First-principles data

formula & symmetry & method & remark & result \\
\hline
SnNi6Te2 & I-4m2, no. 119 & DFT (r2SCAN) & the magnetic order is undecided & site magnetic moment (max.) 0.07 Bohr magnetons; magnetisation μ_0M 0.02 T; unsigned degree of spin polarisation at E_F 1 %; energy change from FM to the most stable non-FM ordering 0.0 meV per magnetic atom \\
BiBaKO4 & P4/nmm, no. 129 & DFT (r2SCAN) & - & magnetic moment per atom 0.00 Bohr magnetons per atom \\
CuZn2GaS4 & I-42m & DFT (r2SCAN) & - & magnetic moment per atom 0.00 Bohr magnetons per atom \\
PtIrLuSi2 & P4/nmm, no. 129 & DFT (r2SCAN) & - & volume 16.4 Å^3/atom \\
Ni4Co4Fe (211) & I4/mmm, no. 139 & DFT (r2SCAN) & - & surface energy 2.56 J m⁻² \\
nickel selenate (NiSeO4) & Cmcm, no. 63 & r2SCAN+DMFT at 600 K, paramagnetic & - & largest equal-time local moment along one axis in DMFT 1.91 Bohr magnetons; largest screened local moment along one axis from paramagnetic DMFT 1.88 Bohr magnetons; DMFT band gap in the paramagnetic phase 4.47 eV \\
In2ZnGeN4 & I-42m, no. 121 & DFT (r2SCAN) & - & volume 13.4 Å^3/atom \\
MoTe2O7 & P21/c, no. 14 & DFT (r2SCAN) & - & bulk modulus B 29 GPa \\